Calculated properties

[SevenNet-l3i5 (machine-learned potential)] Hf3Zr4N7 (space group P-1), C substituting for N (next to 6 Zr), 1 in 14: substitution energy = 1.24 eV